Computed values

When an O atom (of a hydroxyl; neighbours Ga at 1.91 Å (which has 3 O), Ga at 2.00 Å (5 O); H at 0.963 Å; 0.96 Å from the defect) at interstitial H (charge -1; as a hydroxyl; nearest metals Ga at 2.5 Å, Ga at 2.6 Å, Ga at 3.1 Å, Ga at 3.1 Å and Ga at 3.2 Å) in amorphous Ga2O3 is calculated with r²SCAN (remark: not checked against measurements; a learned potential made the glass; metals trap two of the electrons; includes a lasting rearrangement of the glass; without the cell's charged background, about 0.2 eV higher per unit of positive charge; with the core hole its sign may differ), the ΔEB(O 1s, initial state) with respect to the pristine-film O average is -0.10 eV and the ΔEB(O 1s, initial state) with respect to the same site in the defect-free cell is 0.99 eV.
When an O atom (bonded to 2 Ga and 1 Zn; 3.83 Å from the defect) at interstitial H (charge +1; as a hydroxyl; nearest metals Ga at 2.5 Å, Ga at 2.6 Å, Ga at 3.1 Å, Ga at 3.4 Å and Ga at 3.5 Å) in amorphous gallium-zinc oxide (5:1 Ga:Zn) is calculated with r²SCAN (remark: not checked against measurements; a learned potential made the glass; without the cell's charged background, about 0.2 eV higher per unit of positive charge; with the core hole its sign may differ), the ΔEB(O 1s, initial state) with respect to the pristine-film O average is -0.25 eV and the ΔEB(O 1s, initial state) with respect to the same site in the defect-free cell is 0.15 eV.
When an O atom (bonded to 1 In and 2 Ga; 2.54 Å from the defect) at an O vacancy holding one H (charge +1; as H on metal; the missing O was bonded to 1 In and 2 Ga; nearest metals Ga at 1.8 Å, Ga at 1.9 Å, In at 2.1 Å, Ga at 3.0 Å and Ga at 3.3 Å) in amorphous indium-gallium oxide (1:2 In:Ga) is calculated with r²SCAN (remark: not checked against measurements; a learned potential made the glass; without the cell's charged background, about 0.2 eV higher per unit of positive charge; with the core hole its sign may differ), the ΔEB(O 1s, initial state) with respect to the pristine-film O average is 0.02 eV and the ΔEB(O 1s, initial state) with respect to the same site in the defect-free cell is 0.50 eV.
We ran r²SCAN on an O atom (bonded to 2 In and 1 Ga; 3.90 Å from the defect) at interstitial H (charge -1; as a hydroxyl; nearest metals Ga at 2.4 Å, Ga at 2.5 Å, In at 2.5 Å, Ga at 3.3 Å and Ga at 3.5 Å) in amorphous 1:4:1 indium-gallium-zinc oxide (remark: not checked against measurements; a learned potential made the glass; the structure isn't a minimum in HSE06; metals trap two of the electrons, and in HSE06 such forms are almost never as stable as charge +1; includes a lasting rearrangement of the glass; without the cell's charged background, about 0.2 eV higher per unit of positive charge; with the core hole its sign may differ) and found that its ΔEB(O 1s, initial state) with respect to the pristine-film O average is -0.48 eV and its ΔEB(O 1s, initial state) with respect to the same site in the defect-free cell is -0.35 eV.
We ran r²SCAN on an O atom (bonded to 1 In and 2 Ga; 2.68 Å from the defect) at an O vacancy (charge 0; the missing O was bonded to 1 In and 2 Ga; nearest metals Ga at 1.5 Å, In at 2.1 Å, Ga at 2.1 Å, In at 3.0 Å and In at 3.5 Å) in amorphous In-Ga oxide (In:Ga = 2:1) (remark: not checked against measurements; a learned potential made the glass; with the core hole its sign may differ) and found that its ΔEB(O 1s, initial state) with respect to the pristine-film O average is -0.56 eV and its ΔEB(O 1s, initial state) with respect to the same site in the defect-free cell is 0.16 eV.
When an O atom (bonded to 1 Ga and 3 Zn; 3.43 Å from the defect) at interstitial H (charge -1; as H on metal; nearest metals Zn at 1.6 Å, Ga at 2.9 Å, Zn at 3.0 Å, Zn at 3.2 Å and Ga at 3.4 Å) in amorphous gallium-zinc oxide (1:2 Ga:Zn) is calculated with r²SCAN (remark: not checked against measurements; a learned potential made the glass; usually not the lowest form at this charge; without the cell's charged background, about 0.2 eV higher per unit of positive charge; with the core hole its sign may differ), the ΔEB(O 1s, initial state) with respect to the pristine-film O average is -0.27 eV and the ΔEB(O 1s, initial state) with respect to the same site in the defect-free cell is -0.10 eV.
We ran r²SCAN on an O atom (bonded to 2 In and 1 Ga; 2.85 Å from the defect) at an O vacancy holding one H (charge +1; as H on metal; the missing O was bonded to 1 In, 1 Ga and 2 Zn; nearest metals Ga at 1.9 Å, Zn at 2.3 Å, In at 2.5 Å, Zn at 2.6 Å and Ga at 3.2 Å) in amorphous 3:2:1 indium-gallium-zinc oxide (remark: not checked against measurements; a learned potential made the glass; includes a lasting rearrangement of the glass; without the cell's charged background, about 0.2 eV higher per unit of positive charge; with the core hole its sign may differ) and found that its ΔEB(O 1s, initial state) with respect to the pristine-film O average is -0.28 eV and its ΔEB(O 1s, initial state) with respect to the same site in the defect-free cell is 0.20 eV.
When an O atom (bonded to 3 In; 3.91 Å from the defect) at an O vacancy with one H 2.9 Å away (charge -1; as H on metal; the missing O was bonded to 2 In and 2 Ga; the metals nearest to the vacant site are Zn at 0.9 Å, In at 2.2 Å, In at 2.4 Å, Ga at 2.6 Å and Zn at 3.4 Å) in amorphous 2:3:1 indium-gallium-zinc oxide is calculated with r²SCAN (remark: not checked against measurements; a learned potential made the glass; metals trap two of the electrons, and in HSE06 such forms are almost never as stable as charge +1; without the cell's charged background, about 0.2 eV higher per unit of positive charge; with the core hole its sign may differ), the ΔEB(O 1s, initial state) with respect to the pristine-film O average is -0.71 eV and the ΔEB(O 1s, initial state) with respect to the same site in the defect-free cell is -0.17 eV.
We ran r²SCAN on an O atom (bonded to 3 In and 1 Zn; 2.62 Å from the defect) at interstitial H (charge -1; as H on metal; nearest metals Zn at 1.6 Å, In at 1.9 Å, Zn at 2.2 Å, In at 3.2 Å and In at 3.2 Å) in amorphous In-Zn oxide (In:Zn = 1:1) (remark: not checked against measurements; a learned potential made the glass; usually not the lowest form at this charge; without the cell's charged background, about 0.2 eV higher per unit of positive charge; with the core hole its sign may differ) and found that its ΔEB(O 1s, initial state) with respect to the pristine-film O average is -0.03 eV and its ΔEB(O 1s, initial state) with respect to the same site in the defect-free cell is -0.34 eV.
When an O atom (bonded to 2 In and 1 Ga; 2.66 Å from the defect) at an O vacancy with one H 2.5 Å away (charge -1; as H on metal; the missing O was bonded to 3 In; the metals nearest to the vacant site are In at 1.6 Å, In at 1.9 Å, In at 2.2 Å, Ga at 3.2 Å and In at 3.5 Å) in amorphous In-Ga oxide (In:Ga = 1:1) is calculated with r²SCAN (remark: not checked against measurements; a learned potential made the glass; metals trap two of the electrons, and in HSE06 such forms are almost never as stable as charge +1; without the cell's charged background, about 0.2 eV higher per unit of positive charge; with the core hole its sign may differ), the ΔEB(O 1s, initial state) with respect to the pristine-film O average is -0.41 eV and the ΔEB(O 1s, initial state) with respect to the same site in the defect-free cell is 0.05 eV.
We ran r²SCAN on an O atom (bonded to 2 Ga and 1 Zn; 2.65 Å from the defect) at interstitial H (charge +1; as a hydroxyl; nearest metals Ga at 2.3 Å, Ga at 2.6 Å, Ga at 2.7 Å, Ga at 3.1 Å and Ga at 3.3 Å) in amorphous Ga-Zn oxide (Ga:Zn = 2:1) (remark: not checked against measurements; a learned potential made the glass; includes a lasting rearrangement of the glass; without the cell's charged background, about 0.2 eV higher per unit of positive charge; with the core hole its sign may differ) and found that its ΔEB(O 1s, initial state) with respect to the pristine-film O average is -0.83 eV and its ΔEB(O 1s, initial state) with respect to the same site in the defect-free cell is -0.19 eV.